Calculated properties

When an undercoordinated Si atom with one dangling bond and one bond each to Ge, O and Si in the vicinity of the interface of SiO2 with strained Si0.5Ge0.5(001) lattice-matched to Si (0.7 Å into the Si0.5Ge0.5 from interface 2, total charge 0, reaction: Si-H + H′2 → Si-H′ + HH′) is calculated with r2SCAN meta-GGA (remark: one path at one site in one model; the same calculation in HSE06 missed its lab check), the E_TS − [E(neutral passivated site) + E(H2, gas)] is 2.24 eV.